DFT results

Q: What does DFT (LDA) give for polar orthorhombic (Pca21) HfO2 with S on 3.12% of the anion sites (Hf32O62S2 simulation cell under stress-free conditions, homogeneous 180° switching through the Pbcm structure with oxygen crossing the metal-atom planes) (remark: the same calculation in r2SCAN+rVV10 missed its lab check; real films switch at far lower fields)?
A: The Ec,int from the path's maximum slope, forward direction is 14.8 MV/cm and the intrinsic switching field from the maximum slope of the energy path, backward is 14.7 MV/cm.

Task: estimate the r²SCAN+rVV10 result for o-Hf0.5Zr0.5O2 (Pca2₁, polar) with 1.56% of O sites vacant and uncompensated (uniform switching with polar-spacer interchange, (001) film, ε_biax = +2%, one quasirandom Hf16Zr16O63 cell) (remark: this method missed its lab check; the path passes a structure below both polar states; real films switch at far lower fields).
Answer: Ec,int from the path's maximum slope, forward direction 25.5 MV/cm and intrinsic switching field from the maximum slope of the energy path, backward 21.1 MV/cm

Q: What does r²SCAN+rVV10 give for vacancy-compensated Mg-doped Pca2₁ ZrO2, Mg on 6.25% of cation sites and vacancies on 3.12% of O sites ((001) layer under equibiaxial strain of +2%, one Zr30Mg2O62 special quasi-random cell, domain-wall-free switching through Pbcm with oxygen displaced across the cation layers) (remark: this method missed its lab check; includes an atom's hop to another site; real films switch at far lower fields)?
A: The Ec,int from the path's maximum slope, forward direction is 15.2 MV/cm and the intrinsic switching field from the maximum slope of the energy path, backward is 15.4 MV/cm.

Q: What does DFT (LDA) give for polar orthorhombic (Pca21) Hf0.5Zr0.5O2 with Lu on 6.25% of the cation sites and compensating vacancies on 1.56% of the O sites ((001) film at +2% biaxial strain, one quasi-random Hf15Zr15Lu2O63 cell, uniform polarization reversal with oxygen crossing the cation planes, through Pbcm) (remark: the same calculation in r2SCAN+rVV10 missed its lab check; real films switch at far lower fields)?
A: The Ec,int from the path's maximum slope, forward direction is 16.9 MV/cm and the intrinsic switching field from the maximum slope of the energy path, backward is 15.8 MV/cm.

Task: estimate the DFT (LDA) result for cation-codoped polar orthorhombic Hf0.5Zr0.5O2 containing Ba (6.25% of cation sites) and Nb (12.5% of cation sites) (cell relaxed to zero stress, single Hf13Zr13Nb4Ba2O64 SQS, all units switched together through Pbcm, oxygen penetrating the cation planes) (remark: the same calculation in r2SCAN+rVV10 missed its lab check; real films switch at far lower fields).
Answer: Ec,int from the path's maximum slope, forward direction 14.3 MV/cm and intrinsic switching field from the maximum slope of the energy path, backward 15.6 MV/cm

Q: What does DFT (r2SCAN) give for polar orthorhombic (Pca21) ZrO2 with Sc on 12.5% of the cation sites and Mo on 6.25% of the cation sites (stress-free, one quasi-random Zr26Sc4Mo2O64 cell, uniform polarization reversal with the polar and spacer layers swapping roles) (remark: the same calculation in r2SCAN+rVV10 missed its lab check; another path to the same state is lower; real films switch at far lower fields)?
A: The Ec,int from the path's maximum slope, forward direction is 7.6 MV/cm and the intrinsic switching field from the maximum slope of the energy path, backward is 9.2 MV/cm.

Task: estimate the DFT (PBEsol) result for vacancy-compensated Eu-doped Pca2₁ ZrO2, Eu on 6.25% of cation sites and vacancies on 1.56% of O sites (zero stress, single Zr30Eu2O63 SQS, homogeneous polarization switching via the tetragonal phase) (remark: the same calculation in r2SCAN+rVV10 missed its lab check; real films switch at far lower fields).
Answer: Ec,int from the path's maximum slope, forward direction 7.0 MV/cm and intrinsic switching field from the maximum slope of the energy path, backward 5.4 MV/cm

Task: estimate the DFT (r2SCAN) result for AlN (wurtzite), Ga content 12.5% and La content 12.5% of cation sites (0 GPa, one Al36Ga6La6N48 quasirandom supercell, spatially uniform +P to −P switching through P6_3/mmc) (remark: the same calculation in r2SCAN+rVV10 missed its lab check; real films switch at far lower fields).
Answer: Ec,int from the path's maximum slope, forward direction 32.1 MV/cm and intrinsic switching field from the maximum slope of the energy path, backward 32.2 MV/cm

Q: What does DFT (r2SCAN) give for Ce-substituted Pca2₁ ZrO2, 12.5% of cation sites ((111) film with εxx = εyy = -2% in the film plane, one Zr28Ce4O64 SQS supercell, all polar units switched together via the tetragonal phase) (remark: the same calculation in r2SCAN+rVV10 missed its lab check; real films switch at far lower fields)?
A: The Ec,int from the path's maximum slope, forward direction is 6.6 MV/cm and the intrinsic switching field from the maximum slope of the energy path, backward is 4.3 MV/cm.

Q: What does DFT (r2SCAN) give for vacancy-compensated Sr-doped Pca2₁ HfO2, Sr on 6.25% of cation sites and vacancies on 3.12% of O sites (uniform switching with polar-spacer interchange, (001) film, ε_biax = -2%, one quasirandom Hf30Sr2O62 cell) (remark: the same calculation in r2SCAN+rVV10 missed its lab check; real films switch at far lower fields)?
A: The Ec,int from the path's maximum slope, forward direction is 10.4 MV/cm and the intrinsic switching field from the maximum slope of the energy path, backward is 3.8 MV/cm.

Q: What does DFT (LDA) give for polar orthorhombic (Pca21) Hf0.25Zr0.75O2 with Gd on 6.25% of the cation sites and compensating vacancies on 1.56% of the O sites (stress-free, one quasi-random Zr23Hf7Gd2O63 cell, uniform polarization reversal with oxygen crossing the cation planes, through Pbcm) (remark: the same calculation in r2SCAN+rVV10 missed its lab check; real films switch at far lower fields)?
A: The Ec,int from the path's maximum slope, forward direction is 16.7 MV/cm and the intrinsic switching field from the maximum slope of the energy path, backward is 15.9 MV/cm.

Task: estimate the r²SCAN+rVV10 result for polar orthorhombic (Pca21) HfO2 with Y on 6.25% of the cation sites and Mo on 3.12% of the cation sites (stress-free, one quasi-random Hf29Y2MoO64 cell, uniform polarization reversal with the polar and spacer layers swapping roles) (remark: this method missed its lab check; another path to the same state is lower; real films switch at far lower fields).
Answer: Ec,int from the path's maximum slope, forward direction 14.2 MV/cm and intrinsic switching field from the maximum slope of the energy path, backward 14.3 MV/cm

Task: estimate the DFT (LDA) result for cation-codoped polar orthorhombic ZrO2 containing Sc (3.12% of cation sites) and V (3.12% of cation sites) (zero stress, single Zr30ScVO64 SQS, homogeneous polarization switching via the tetragonal phase) (remark: the same calculation in r2SCAN+rVV10 missed its lab check; probably an upper bound; real films switch at far lower fields).
Answer: Ec,int from the path's maximum slope, forward direction 9.6 MV/cm and intrinsic switching field from the maximum slope of the energy path, backward 9.9 MV/cm

Task: estimate the DFT (r2SCAN) result for polar orthorhombic (Pca21) ZrO2 with N on 3.12% of the anion sites and compensating vacancies on 1.56% of the O sites ((111) film at 0% biaxial strain, Zr32O61N2 cell, uniform polarization reversal with oxygen crossing the cation planes, through Pbcm) (remark: the same calculation in r2SCAN+rVV10 missed its lab check; real films switch at far lower fields).
Answer: Ec,int from the path's maximum slope, forward direction 15.9 MV/cm and intrinsic switching field from the maximum slope of the energy path, backward 15.0 MV/cm

Task: estimate the r²SCAN+rVV10 result for vacancy-compensated In-doped Pca2₁ ZrO2, In on 6.25% of cation sites and vacancies on 1.56% of O sites (uniform switching with polar-spacer interchange, (111) film, ε_biax = 0%, one quasirandom Zr30In2O63 cell) (remark: this method missed its lab check; real films switch at far lower fields).
Answer: Ec,int from the path's maximum slope, forward direction 8.2 MV/cm and intrinsic switching field from the maximum slope of the energy path, backward 7.7 MV/cm

Task: estimate the DFT (r2SCAN) result for cation-codoped polar orthorhombic HfO2 containing Ca (3.12% of cation sites) and Ta (6.25% of cation sites) (zero stress, single Hf29Ta2CaO64 SQS, homogeneous polarization switching via the tetragonal phase) (remark: the same calculation in r2SCAN+rVV10 missed its lab check; real films switch at far lower fields).
Answer: Ec,int from the path's maximum slope, forward direction 16.4 MV/cm and intrinsic switching field from the maximum slope of the energy path, backward 16.2 MV/cm

Q: What does DFT (r2SCAN) give for cation-codoped polar orthorhombic Hf0.5Zr0.5O2 containing Sr (6.25% of cation sites) and Ta (12.5% of cation sites) (cell relaxed to zero stress, single Hf13Zr13Ta4Sr2O64 SQS, all units switched together through Pbcm, oxygen penetrating the cation planes) (remark: the same calculation in r2SCAN+rVV10 missed its lab check; real films switch at far lower fields)?
A: The Ec,int from the path's maximum slope, forward direction is 14.8 MV/cm and the intrinsic switching field from the maximum slope of the energy path, backward is 16.3 MV/cm.

Q: What does DFT (LDA) give for wurtzite AlN with Zn on 8.33% of the cation sites and Ti on 8.33% of the cation sites ((0001) film at -2% biaxial strain, one quasi-random Al40Zn4Ti4N48 cell, uniform polarization reversal through the layered hexagonal structure) (remark: the same calculation in r2SCAN+rVV10 missed its lab check; real films switch at far lower fields)?
A: The Ec,int from the path's maximum slope, forward direction is 38.8 MV/cm and the intrinsic switching field from the maximum slope of the energy path, backward is 38.6 MV/cm.

Q: What does DFT (LDA) give for polar orthorhombic (Pca21) HfO2 with Ca on 6.25% of the cation sites and compensating vacancies on 3.12% of the O sites ((001) film at +2% biaxial strain, one quasi-random Hf30Ca2O62 cell, uniform polarization reversal with oxygen crossing the cation planes, through Pbcm) (remark: the same calculation in r2SCAN+rVV10 missed its lab check; real films switch at far lower fields)?
A: The Ec,int from the path's maximum slope, forward direction is 18.3 MV/cm and the intrinsic switching field from the maximum slope of the energy path, backward is 18.3 MV/cm.

Q: What does DFT (LDA) give for cation-codoped polar orthorhombic ZrO2 containing Al (6.25% of cation sites) and Ta (6.25% of cation sites) ((001) film with εxx = εyy = -2% in the film plane, one Zr28Al2Ta2O64 SQS supercell, all polar units switched together via the tetragonal phase) (remark: the same calculation in r2SCAN+rVV10 missed its lab check; real films switch at far lower fields)?
A: The Ec,int from the path's maximum slope, forward direction is 8.6 MV/cm and the intrinsic switching field from the maximum slope of the energy path, backward is 10.3 MV/cm.

Q: What does r²SCAN+rVV10 give for vacancy-compensated Nd-doped Pca2₁ ZrO2, Nd on 6.25% of cation sites and vacancies on 1.56% of O sites ((001) layer under equibiaxial strain of -2%, one Zr30Nd2O63 special quasi-random cell, domain-wall-free switching through Pbcm with oxygen displaced across the cation layers) (remark: this method missed its lab check; real films switch at far lower fields)?
A: The Ec,int from the path's maximum slope, forward direction is 15.1 MV/cm and the intrinsic switching field from the maximum slope of the energy path, backward is 13.3 MV/cm.

Q: What does DFT (r2SCAN) give for vacancy-compensated Y-doped Pca2₁ HfO2, Y on 12.5% of cation sites and vacancies on 3.12% of O sites ((001) film with εxx = εyy = 0% in the film plane, one Hf28Y4O62 SQS supercell, all polar units switched together via the tetragonal phase) (remark: the same calculation in r2SCAN+rVV10 missed its lab check; the tetragonal structure is distorted; real films switch at far lower fields)?
A: The Ec,int from the path's maximum slope, forward direction is 10.8 MV/cm and the intrinsic switching field from the maximum slope of the energy path, backward is 9.7 MV/cm.